Calculated properties

V_O near the a-Al₂O₃/a-In₃GaZn₂O₈ interface (distance to interface 2 = 0.4 Å, in a-Al₂O₃, nearest neighbors 2 × Al, 2 × Zn) was studied in HISS (remark: one site in one model; one charge is only metastable; a lower structure may be missing; the same calculation in HSE06 missed its lab check), where its +2/+1 trap level above the valence band edge of amorphous In₃GaZn₂O₈ equals 5.18 eV and its +2/0 trap level above the valence band edge of amorphous In₃GaZn₂O₈ equals 3.97 eV.
Within HSE, V_O near the a-HfO₂/a-In₃GaZn₂O₈ interface (distance to interface 1 = 2.9 Å, in a-In₃GaZn₂O₈, nearest neighbors 2 × Ga, 2 × In) (remark: one site in one model; one charge is only metastable; the glass itself may hold the carrier; a charge may be bound only by the small cell; this method missed its lab check) is found to have a +1/0 trap level above the valence band edge of amorphous In₃GaZn₂O₈ of 2.33 eV, a depth of the (+1/0) defect level below the conduction band edge of amorphous In₃GaZn₂O₈ of -0.07 eV, a +1/0 trap level above the valence band edge of amorphous HfO₂ of 2.63 eV and a depth of the (+1/0) defect level below the conduction band edge of amorphous HfO₂ of 2.93 eV.